| formula | system | functional | remark | shift in adsorption energy vs. the clean surface (positive if weaker) [eV] |
|---|---|---|---|---|
| CHOH on Ru(0001) + 1.9 chd/nm² precoverage | 1.59 nm² cell, chd: 1,3-cyclohexadiene | rev-vdW-DF2 | this method missed its lab check on clean surfaces; an adsorbed state may be short-lived; the clean surface's cell may differ in width | 0.10 |